First-principles data

Compound; Space group; System; Method; Remark; Result
Hf₂ZrNbN₄; R3̄m; (112̄0) surface, slab thickness = 7.9 Å; MS-B86bl; -; density of states within about 0.2 eV of the Fermi level 0.470 states/eV per atom
Ti₃Cu₂; I4/mmm; (110) surface, slab thickness = 8.7 Å; r2SCAN; -; density of states within about 0.2 eV of the Fermi level 0.933 states/eV per atom
Zr₂ZnAl; I4/mmm; -; HSE06; -; "density of states within about 0.2 eV of the Fermi level 0.615 states/eV per atom; mean Fermi velocity 4.350 10⁵ m/s"
LaHf2Ir2; I4/mmm; (100) surface, 4.5 Å film; r2SCAN; -; density of states within about 0.2 eV of the Fermi level 1.037 states/eV per atom
Co2PtNi3; Amm2; (010) surface, 7.7 Å film; HSEsol; doubtful: the run may have ended in a false, metastable or unconverged electronic or spin state; "density of states within about 0.2 eV of the Fermi level 0.212 states/eV per atom; spin polarisation near the Fermi level -2.09 %; largest spin moment on one atom 2.248 μB"
TaNi₄Ga; C2/m; (100) surface, slab thickness = 8.5 Å; PBEsol; -; density of states within about 0.2 eV of the Fermi level 0.658 states/eV per atom
Sr₂RhGa₆; -; film, in (101̄0) orientation,, about 10 Å thick, orientation given in the ordered crystal's axes, with tin in place of the outermost gallium; PBEsol; -; density of states within about 0.2 eV of the Fermi level 0.405 states/eV per atom
SrLaIr₂Ga₂; P3̄m1; (112̄0) surface, slab thickness = 4.3 Å; r2SCAN; doubtful; density of states within about 0.2 eV of the Fermi level 0.560 states/eV per atom
Ti4Nb3Pt2; P-3m1; -; AM05; -; density of states within about 0.2 eV of the Fermi level 0.620 states/eV per atom
Ti₂W; P2₁/m; (010) surface, slab thickness = 6.7 Å; r2SCAN; -; density of states within about 0.2 eV of the Fermi level 1.355 states/eV per atom
LaNiGe₂; Pnma; (010) surface, slab thickness = 10.5 Å; r2SCAN; -; density of states within about 0.2 eV of the Fermi level 0.538 states/eV per atom
Ru₂CoAl₃; P4/nmm; (100) surface, slab thickness = 10.4 Å; PBEsol; -; density of states within about 0.2 eV of the Fermi level 0.859 states/eV per atom
BaLa2Zn3; P4/mmm; -; PBEsol; -; "density of states within about 0.2 eV of the Fermi level 0.863 states/eV per atom; shear modulus (Hill average) 23.70 GPa; Young's modulus (Hill average) 59.58 GPa; elastic constant C11 61.62 GPa; elastic constant C12 30.18 GPa; elastic constant C13 30.22 GPa"
Fe₂Co₅Ge; Pbam; (100) surface, slab thickness = 9.7 Å; HSE06; -; "density of states within about 0.2 eV of the Fermi level 0.288 states/eV per atom; spin polarisation near the Fermi level -10.62 %; largest spin moment on one atom 3.354 μB"
MgRh₂Ni; I4̄m2; -; r2SCAN+rVV10; -; "density of states within about 0.2 eV of the Fermi level 0.985 states/eV per atom; mean Fermi velocity 2.188 10⁵ m/s"
RhSn₂; I4/mcm; (101) surface, slab thickness = 6.4 Å; LDA; -; density of states within about 0.2 eV of the Fermi level 0.494 states/eV per atom